Calculated properties

Formula & Space group & Case & Theory & Net spin on the atom (in its Voronoi cell) [electrons] \\
\hline
diamond cubic Si & Fd-3m & Se on Si's site next to a vacancy of Si, charge +1, spin 1/2, about Cs symmetry, nucleus: Si with 4 Si at 2.36 Å, 3.81 Å from the atom with the most spin & DD-PBE0 on HSE06 geometries & 0.036 \\
4H-SiC & P63mc & P on Si's site next to a vacancy of Si, 4H polytype, charge -1, spin 1, on the hexagonal site of Si and the quasi-cubic site of Si, about Cs symmetry, nucleus: Si with 4 C at 1.82 to 1.92 Å, 3.68 Å from the atom with the most spin & r2SCAN on HSE06 geometries & 0.000 \\